First-principles data

crystal & space group & case & theory & remark & result \\
\hline
tetragonal Ti$_3$Mo$_2$Ni & No. 123 & substitutional zirconium impurity at the titanium site (14-fold site), 8.33% Zr doping & OFR2 & - & density of states within about 0.4 eV of the Fermi level 1.105 states/eV per atom \\
tetragonal Ti$_2$Rh$_2$Ni$_2$GaAl & No. 115 & neutral missing gallium atom, calculated in a cell of 32 atoms & r2SCAN+SOC & - & density of states within about 0.4 eV of the Fermi level 0.759 states/eV per atom \\
CrSb3Se4S4 & C2/m & - & r2SCAN+rVV10 & - & formation energy -0.39 eV/atom \\
B82-Zr2Al & P63/mmc & - & HSE06 & - & volume 20.5 Å³/atom \\
monoclinic Tl$_2$ReCl$_2$Br$_4$ (001) surface & No. 12 & 11.8-Å-thick slab & HSE06 & not the ground state & mean distance to the nearest neighbour 2.628 Å; distance between the film's outermost nuclei 9.056 Å; shortest distance between two atoms 2.344 Å \\
rhombohedral Mn$_5$Al$_8$ & No. 160 & substitutional cadmium impurity at the aluminum site (next to 9 Al and 3 Mn), 1 in every 16 substituted & LDA & doubtful & density of states within about 0.4 eV of the Fermi level 0.581 states/eV per atom; spin polarisation near the Fermi level -21.55 %; net spin moment of the cell 10.78 μB; largest spin moment on one atom 2.534 μB \\
tetragonal Li$_2$SrSiO$_4$ & No. 121 & - & PBEsol+D3 & - & calculated widest gap near the Fermi level 5.088 eV; calculated gap between filled and empty levels 5.088 eV \\
cubic BaSrSi (110) surface & No. 216 & 8.2-Å-thick slab & r²SCAN & doubtful & work function 2.68 eV \\
tetragonal LaScZn$_2$ & No. 123 & substitutional hafnium impurity at the lanthanum site, 1 in every 8 substituted & SevenNet-l3i5 (machine-learned potential) & - & substitution energy 0.72 eV \\
cubic YTiF$_6$ & No. 225 & - & PBEsol & - & lowest optical phonon at the zone centre (negative if imaginary) 35.82 cm⁻¹ \\
rhombohedral MgHfSn$_2$ (11-20) surface & No. 166 & 8.3-Å-thick slab & PBEsol & - & density of states within about 0.2 eV of the Fermi level 0.526 states/eV per atom \\
trigonal K$_2$Pb$_2$AsSb & No. 156 & - & HSE06 & - & calculated smallest direct gap 0.800 eV \\
monoclinic Sn$_2$Ge$_5$Se$_2$Te$_5$ & No. 8 & substitutional iodine impurity at the selenium site (next to 6 Ge), 1 in every 6 substituted & WC & doubtful: it includes the strain energy of another functional's geometry & substitution energy 0.61 eV \\
orthorhombic TaIr$_5$ & No. 65 & - & r²SCAN & - & lattice constant a 3.883 Å; lattice constant b 11.64 Å; lattice constant c 3.891 Å \\
Cu2CrS4 & - & neutral Cu vacancy in a sheet, 28-atom cell & r²SCAN & - & electron affinity 5.50 eV \\
rhombohedral AgSn$_2$Sb & No. 166 & - & PBEsol & - & elastic Debye temperature 164.8 K \\